Simulation summary

Q: What does DFT (r2SCAN) give for TaNb2As5 (Cmc21)?
A: The volume per atom is 21.3 Å3/atom.

Task: estimate the DFT (PBEsol) result for orthorhombic Ta2Nb2AsN3 (Pmm2) (+0.8% biaxial strain in the (001) plane) (remark: without LO-TO splitting).
Answer: highest phonon wavenumber at q = 0 (without LO–TO splitting) 542 1/cm

Q: What does WC give for orthorhombic Sc2SnTe4 (Cmmm)?
A: The volume per atom is 28.8 Å3/atom.

Q: What does r²SCAN+SOC give for hexagonal Ba2AgAuSb2 (P-6m2)?
A: The density of states N(E) averaged over approximately E_F ± 0.2 eV is 0.017 states/eV per atom.

Task: estimate the DFT (LDA) result for Zr2RuSi2 (Immm) (+1% uniaxial strain along [001]).
Answer: density of states N(E) averaged over approximately E_F ± 0.2 eV 0.585 states/eV per atom

Q: What does DFT (PBEsol) give for Ca2Mg2Au4AlGa (C222) (-4.5% biaxial strain in the (010) plane) (remark: doubtful)?
A: The density of states N(E) averaged over approximately E_F ± 0.2 eV is 0.447 states/eV per atom.

Q: What does DFT (LDA) give for GePb5C2 (P3m1)?
A: The calculated band gap is 0.00 eV.

Task: estimate the PET-OMAD-S (machine-learned potential) result for orthorhombic AgRhSnS4 (Imma).
Answer: volume per atom 19.8 Å3/atom

Task: estimate the DFT (PBEsol) result for FrCs5H2F4 (C2/m).
Answer: volume per atom 27.9 Å3/atom

Q: What does HSE12 give for rhombohedral CuInSn (R-3m)?
A: The density of states N(E) averaged over approximately E_F ± 0.2 eV is 0.286 states/eV per atom.

Q: What does DFT (r2SCAN) give for MgCd2S3 (P3m1) (-2% biaxial strain in the (0001) plane)?
A: The perpendicular strain ε_⊥ along the (0001) normal is 1.874 %.

Task: estimate the PET-OMAD-S (machine-learned potential) result for hexagonal KBeP (P6_3/mmc).
Answer: bulk modulus B 47 GPa

Task: estimate the MACE-MPA-0 (machine-learned potential) result for Mg2CdZnSe4 (Cm) (-1.6% biaxial strain in the (001) plane).
Answer: volume per atom 26.6 Å3/atom

Task: estimate the DFT (PBEsol) result for rhombohedral In5NP2As2 (R3m).
Answer: calculated band gap 0.00 eV

Q: What does DFT (PBEsol) give for tetragonal WCo2Cu (I4/mmm)?
A: The elastic constant C13 is 239.2 GPa, the elastic constant C33 is 375.8 GPa, the elastic constant C44 is 165.4 GPa, the Poisson's ratio (Hill) is 0.314, the v_L (polycrystal) is 5.776 km/s and the transverse elastic wave velocity in the polycrystal is 3.011 km/s.

Task: estimate the DFT (r2SCAN) result for orthorhombic Ga2In2As3Sb (Fmm2).
Answer: formation energy from the elements -0.34 eV per atom

Q: What does DFT (PBEsol) give for tetragonal AlVPd2 (P4/mmm)?
A: The formation energy from the elements is -0.52 eV per atom.

Task: estimate the r²SCAN+D3(BJ)-ATM result for rhombohedral CsNa2LaCl6 (R3) (remark: without LO-TO splitting).
Answer: highest phonon wavenumber at q = 0 (without LO–TO splitting) 249 1/cm

Task: estimate the DFT (r2SCAN) result for rhombohedral Ir2Cu2Ni (R-3m) (remark: without LO-TO splitting).
Answer: highest phonon wavenumber at q = 0 (without LO–TO splitting) 276 1/cm

Task: estimate the PET-OMat-S (machine-learned potential) result for rhombohedral SrPtCuZn (R3m).
Answer: volume per atom 22.1 Å3/atom

Q: What does r²SCAN+D3(BJ) give for wurtzite-derived Mg2PN3 (+0.5% uniaxial strain along [001])?
A: The lowest zone-centre optic mode frequency (negative when imaginary) is 241.4 1/cm, the mean electronic dielectric constant ε_∞ is 3.958 and the orientationally averaged refractive index in the long-wavelength limit is 1.990.

Q: What does DFT (PBEsol) give for orthorhombic Rb2P3N3 (Fmmm)?
A: The formation energy from the elements is 0.11 eV per atom.

Q: What does DFT (PBEsol) give for monoclinic NaPS (P2_1/m)?
A: The volume per atom is 22.0 Å3/atom.

Q: What does hybrid DFT (HSE06) give for cubic Fe3Ge (Fm-3m) (+3% biaxial strain in the (110) plane)?
A: The calculated band gap is 0.00 eV.